Simulation summary

* Sn3SiS8 (space group C2/m): r²SCAN+rVV10 net spin moment 0.0 μB per atom
* CuMgSm (space group P-62m): r2SCAN (remark: 4f moments left out) net spin moment 0.0 μB per atom
* PuBN2 (space group R-3c): r2SCAN net spin moment 1.2 μB per atom
* Sn4Fe6Mo (space group I4/mmm): r2SCAN net spin moment 0.0 μB per atom
* olivine-type MgLiAsO4: r²SCAN+U net spin moment 0.0 μB per atom
* Fe3Mn2O2 (space group I4/mmm): r2SCAN net spin moment 2.5 μB per atom
* Mn7Y8CaO24 (space group P-1): r²SCAN+U net spin moment 0.7 μB per atom
* spinel MnCo2S4: r2SCAN net spin moment 0.0 μB per atom